Calculated properties

Compound	Space group	Case	Theory	Remark	Average distance from the Al site to its 6 nearest neighbors [angstrom]
monoclinic NbAlO₄	-	-	r2SCAN	-	1.910
monoclinic Hf₂Al₂O₇	C2/m, monoclinic	-	HSE06	-	2.112
monoclinic VAlO₄	C2/m, monoclinic	-	HSE06	-	1.910
monoclinic ordered Al₀.₅In₀.₅F₂	C2/c, monoclinic	-	r2SCAN	-	1.815
monoclinic AlZn₃Pd₃Ba₃Si₂	Cm, monoclinic	-	PBEsol	-	2.560
trigonal AlCdCrF₆	P312, trigonal	at the lattice parameters of CrCdInF₆	HSE06	doubtful: two programs disagree under PBEsol	2.797
Al2SSe2	C2/m	-	r2SCAN	-	2.538
monoclinic ordered Al₀.₂₅Sc₀.₂₅In₀.₅N	Cm, monoclinic	-	r2SCAN	-	2.144
monoclinic ordered KGa₀.₅Al₀.₅O₂	P2/m, monoclinic	-	HSE06	-	1.973